Computed values

## antiperovskite La₃InC, point defect V_In⁰, 40-atom supercell, referenced to the pure elements
GGA-PBEsol results
energy of formation: 2.8 eV

## niobium phosphide (NbP) (#109), point defect Hf_Nb, 1 in every 18 substituted
GGA-PBEsol results
ΔE_sub: -0.2 eV

## CaMg₃Se₄ (#221)
SevenNet-0 (machine-learned potential) results
GH: 30.00 GPa
E_Hill: 77.95 GPa
highest Gamma-point phonon wavenumber of the calculated cell: 233.9 cm^-1
excess enthalpy over a mechanical mixture of Fm3̄m MgSe and Fm3̄m CaSe: 39.66 meV atom⁻¹
polycrystalline Poisson's ratio ν (Hill average): 0.299
polycrystalline P-wave velocity: 5.141 km/s

## ZrTaB₄ (#191), point defect V_Ta⁰, 24-atom supercell
GGA-PBEsol results
near-Fermi-level density of states (DOS, window half-width ≈ 0.4 eV): 0.130 states/eV per atom

## Fe₃Co₂Ni₇ (#25), point defect Pt_Ni (site 4 of 7), x_Pt = 14.3%
GGA-PBEsol results
cell length a: 3.537 angstrom
lattice parameter b: 3.545 angstrom
lattice parameter c: 10.56 angstrom
average distance from the dopant site to its 12 nearest neighbors: 2.550 angstrom
volume change per atom: 4.268 %

## ScIn₃Ga₂Al₂O₁₂ (#146)
GGA-PBE results
average electron effective mass: 0.27 m₀

## KFeTe₂ (#15), point defect Cd_Fe, (010)-oriented, in-plane biaxial strain of +3%, 1 of 8 sites doped
HSE results
remark: doubtful
total spin moment per cell: 4 Bohr magnetons

## TaVC (P3m1), (11-20) surface, 7.6 Å film
r²SCAN results
remark: doubtful: it includes the strain energy of another functional's geometry
surface energy σ: 3.5 J/m2